DFT results

Within DFT (r2SCAN), an O atom (bonded to 2 In and 1 Ga at 1.81 to 2.22 Å) in amorphous mixed oxide of indium, gallium and zinc in the atomic proportions 2:1:1 (undefected host, quenched structure no. 4) (remark: such values missed their lab check; a learned potential made the glass) is found to have a C_Q(¹⁷O) of 4.78 MHz and a quadrupolar asymmetry parameter η_Q of 0.39.